According to PBEsol+SOC, trigonal MgDy2S3 [No. 164] has a net magnetization of 1.5 μB per atom. At the PBEsol level, orthorhombic MoNiAg2Al6 [No. 38] (-3% uniaxial strain along [100]) shows a D(E) averaged from about 0.2 eV below to about 0.2 eV above EF of 0.351 states/eV per atom, a strain energy of 5.042 meV/atom and an applied uniaxial stress (σ > 0 for tension) of -3.565 GPa.